With HSE06, we obtain for the complex formed by a missing O atom and a Nb dopant on a Zr site (v_O–Nb_Zr) in m-ZrO₂ (charge -2, spin 1/2, on the O site with 4 Zr at a mean 2.21 Å, about C1 symmetry, nucleus: Zr with 6 O at 2.02 to 2.35 Å, 3.13 Å from the atom with the most spin) a net spin on the atom (in its Voronoi cell) of -0.048 electrons, a net s spin on the atom (in its PAW sphere) of -0.005 electrons, a net p spin on the atom (in its PAW sphere) of -0.001 electrons and a net d spin on the atom (in its PAW sphere) of -0.028 electrons.
Calculations on wurtzite Al₀.₆₇Sc₀.₃₃N co-doped with Zn (4.17% of cation sites) and Hf (4.17% of cation sites) (stress-free, one quasi-random Al28Sc16Hf2Zn2N48 cell, uniform polarization reversal through the layered hexagonal structure) with PBEsol (remark: not checked against measurements) yield a switching barrier of 34.7 meV per formula unit, an energy of the reversed state relative to the start, with the dopants left in place of 7.1 meV per formula unit and a spontaneous polarization (half the charge switched along c) of 102.1 μC/cm².
With LDA, we obtain for ZrO₂:(La,Cl) in the polar Pca2₁ phase, 3.12% cation-site La and 1.56% anion-site Cl (stress-free, one quasi-random Zr31LaO63Cl cell, uniform polarization reversal with the polar and spacer layers swapping roles) (remark: not checked against measurements) an energy of the reversed state relative to the start, with the dopants left in place of 32.5 meV per formula unit and a spontaneous polarization (half the charge switched along c) of 51.4 μC/cm².
Calculations on BH₂OC(CF₃)(CHC(CF₃)(O))* → BHOC(CF₃)(CHC(CF₃)(O))* + H* on Rh(211) with harmonic transition-state theory on rev-vdW-DF2 (remark: this method missed its lab check on barriers; a lower, chelated state may have been missed) yield a log10 of the forward rate constant in s⁻¹ (200 °C) of 11.6, a log10 of the forward rate constant in s⁻¹ (300 °C) of 11.9 and a log10 of the forward rate constant in s⁻¹ (400 °C) of 12.2.
Calculations on the reaction Hf-O + H2S → Hf-SH + H-O of one molecule with one Hf-O bond in HfSiO₄ (amorphous) (lowest found in a search over such bonds) with r2SCAN+rVV10 (remark: barely checked against measurements; a learned potential made the glass; probably about 0.2 eV too low, to judge by coupled cluster on molecules; the search is unsure in glasses with a metal; the attacked bond doesn't fully break; a higher saddle may lie on the way) yield a transition-state energy (relative to the free gas and the empty glass) of -0.35 eV.
With transition-state theory with Eckart tunneling on PW6B95-D3(BJ)//ωB97X-D3(BJ), we obtain for the gas-phase abstraction WH2Cp2 + CF3 → WHCp2 + CHF3 (remark: not checked against measurements; overstated, as the saddle lies below the reactants; strong spin-orbit coupling is left out) a log10 of the rate constant in cm³ molecule⁻¹ s⁻¹ (100 °C, high-pressure limit) of -12.7, a log10 of the rate constant in cm³ molecule⁻¹ s⁻¹ (200 °C, high-pressure limit) of -13.1, a log10 of the rate constant in cm³ molecule⁻¹ s⁻¹ (300 °C, high-pressure limit) of -13.3 and a log10 of the rate constant in cm³ molecule⁻¹ s⁻¹ (400 °C, high-pressure limit) of -13.5.
With HSE06 on r2SCAN geometries, we obtain for an O atom (bonded to 2 In and 1 Ga; 2.75 Å from the defect) at an O vacancy with one H 2.0 Å away (charge -1; as H on metal; the missing O was bonded to 3 In and 1 Ga; the metals nearest to the vacant site are Ga at 1.8 Å, In at 1.8 Å, In at 2.2 Å, In at 2.4 Å and Ga at 3.8 Å) in amorphous multicomponent oxide with In, Ga and Zn cations in a mole ratio of 3:2:1 (remark: such values missed their lab check; a learned potential made the glass; it may ionize in a larger cell; metals trap two of the electrons, and in HSE06 such forms are almost never as stable as charge +1) a quadrupole coupling C_Q of ¹⁷O of 5.25 MHz.
With HSE06 (partly with r2SCAN force constants) + T-matrix and Boltzmann transport, we obtain for a P dopant on a Be site (P_Be) in wurtzite BeO (P6₃mc) (charge +1, no free-carrier scattering, 1e20 defects/cm³, 300 K, relaxation-time approximation) (remark: the same calculation in r2SCAN missed its lab check on dopants that give free carriers; the defect's scattering is probably a little low; from a small supercell, whose images affect the defect strongly) a phonon frequency (below which 50% of the heat is carried) of 10 THz and a phonon mean free path (below which 50% of the heat is carried) of 29 nm.